tetragonal ordered Zr0.5Ti0.5N (space group P4/mmm) was studied in LDA, where its density of states within about 0.2 eV of the Fermi level equals 0.422 states/eV per atom and its mean Fermi velocity equals 7.238 10⁵ m/s. Within PBEsol, monoclinic Co1 Hf1 Ir2 Si4 (space group Pm) is found to have a shortest distance from Co to its first shell of neighbours of 2.215 Å and a longest distance from Co to its first shell of neighbours of 2.361 Å.